Simulation summary

Formula & Space group & System & observed & Theory & Remark & Result \\
\hline
stishovite (SiO2) & P42/mnm & (001) surface plane, t_film = 5.4 Å & SiO2 (amorphous): ionisation energy 9.4 eV & PBE & - & ionization potential 7.86 eV \\
MgZnO2 & P3m1 & neutral Zn vacancy (site 1 of 2), 32-atom cell & - & revPBE+D3(BJ) & - & net spin moment of the cell 1.991 μB; largest spin moment on one atom 0.393 μB \\
BiSb3SeTe5 & Cm & neutral Sb-site vacancy (site 3 of 3), 30-atom supercell & - & r²SCAN+rVV10 & - & theoretical widest gap near the Fermi level 0.369 eV; theoretical gap between filled and empty levels 0.000 eV \\
Ni2In3 & P-3m1 & (0001) surface plane, t_film = 10.7 Å & - & PET-OMat-S (machine-learned potential) & - & surface energy 0.94 J/m² \\
GeBi2Te4 & R-3m & - & band gap 0.18 eV & PBEsol & - & theoretical band gap 0.47 eV \\
KRbWCl6 & F-43m & Mo atom occupying a W lattice site, sublattice concentration 1/4 & - & PET-OMat-S (machine-learned potential) & - & substitution energy -0.64 eV \\
LaCuOTe & P4/nmm & (100) surface plane, t_film = 4.2 Å & - & PET-OMAD-S (machine-learned potential) & - & surface energy 0.40 J/m² \\
Nb2CAs MAX phase & P63/mmc & Bi substituting for As, 1 in 8 & - & r²SCAN & - & lattice constant a 3.351 Å; lattice constant c 12.05 Å; mean distance from the doped site to its 6 nearest neighbours 2.813 Å; change in volume per atom 1.986 % \\
eta-TiNi3 & - & (0001) surface plane, t_film = 10.4 Å & - & PBE & doubtful & density of states within about 0.2 eV of the Fermi level 0.525 states/eV per atom \\
AlGaO3 & R3c & neutral Al-site vacancy, 40-atom supercell & - & PBE & doubtful & net spin moment of the cell 3 μB; largest spin moment on one atom 0.374 μB \\
ZrVN2 & R-3m & (10-10) surface plane, t_film = 5.4 Å & - & PBEsol & - & density of states within about 0.2 eV of the Fermi level 0.494 states/eV per atom \\
CoNi3Si8 & Cmmm & Ge atom occupying a Si lattice site (next to 2 Co, 2 Ni and 6 Si), 6.25% Ge substitution & - & PBE & - & density of states within about 0.4 eV of the Fermi level 0.221 states/eV per atom \\
NbP2 & C2/m & (100) surface plane, t_film = 11.6 Å & - & r²SCAN & - & mean distance to the nearest neighbour 2.407 Å; distance between the film's outermost nuclei 10.02 Å; shortest distance between two atoms 2.166 Å \\
IrWO5 & Amm2 & neutral Li interstitial, relative to the pure elements, supercell of 28 atoms & - & LAK & doubtful: it includes the strain energy of another functional's geometry & defect formation energy -2.59 eV \\
NiTeSe & P3m1 & (11-20) surface, 7.4 Å film & - & r²SCAN+rVV10 & - & work function 4.90 eV \\
PbSnI4 & P2/m & nanosheet, 1 layer thick & - & PBE+D3(BJ) & - & mean distance to the nearest neighbour 3.203 Å; height between the outermost atoms 3.814 Å; lattice constant a 4.502 Å; lattice constant b 7.798 Å \\
Y2PtZn & P4/mmm & (110) surface, 12.6 Å film & - & r²SCAN & - & work function 3.44 eV \\
rock-salt YN & - & neutral Cu interstitial, 32-atom supercell & - & PBE & doubtful & net spin moment of the cell 0.318 μB; largest spin moment on one atom 0.005 μB \\
Mg2SiGeN4 & Pc & - & - & PBEsol & - & mean electron mass 0.29 electron masses \\
Al3As2Sb & I-4m2 & Sn substituting for Sb, 1 in 5 & - & r²SCAN & - & theoretical widest gap near the Fermi level 1.246 eV; theoretical gap between filled and empty levels 0.000 eV \\
Cd3S2Se & P-3m1 & (11-20) surface plane, t_film = 7.7 Å & - & r²SCAN & - & electron affinity 4.74 eV \\
C15 ZrZn2 & - & In atom occupying a Zn lattice site, sublattice concentration 1/16 & - & r²SCAN+rVV10 & - & substitution energy 0.04 eV \\
Zn4Sn4SbP7 & P1 & - & - & PBE0 & - & theoretical band gap 1.86 eV \\
Ru3Co2NiAl6 & P-3m1 & - & - & PBEsol & - & volume 12.3 Å³ per atom \\
ZrO2 & Pnma & (010) surface plane, t_film = 5.1 Å & ZrO2 (monoclinic, P21/c): mean surface energy 2.9 J/m² (surface enthalpy, hydrated surface, averaged over facets, calorimetry on nanoparticles) & PBEsol & - & surface energy 1.66 J/m² \\
GaAlPSb & P3m1 & - & - & PBE & - & volume 25.1 Å³ per atom \\
Mg4Ta2Se9 & P-3c1 & neutral Mg-site vacancy (site 1 of 2), relative to the pure elements, supercell of 30 atoms & - & WC & doubtful: it includes the strain energy of another functional's geometry & defect formation energy 3.61 eV \\
OsSbSe & P21/c & (010) surface plane, t_film = 12.6 Å & - & PBE & - & ionization potential 4.72 eV \\
wurtzite GaP & P63mc & (11-20) surface, 5.8 Å film & GaP (zinc-blende, F-43m): surface energy 1.9 J/m² ((110) face) & PBEsol & - & surface energy 0.82 J/m² \\
In2GaAl2P5 & Cm & neutral P-site vacancy (next to 2 Al and 2 Ga), 30-atom supercell & - & PBE+D3 & doubtful & net spin moment of the cell 0.288 μB; largest spin moment on one atom 0.029 μB \\
Rb4PdPtC4 & C2/m & (010) surface plane, t_film = 10.7 Å & - & PBE & - & ionization potential 1.93 eV \\
PdPtGe & Pm & Zn substituting for Pd (site 1 of 3), 11.1% Zn & - & r²SCAN & - & density of states within about 0.4 eV of the Fermi level 0.187 states/eV per atom \\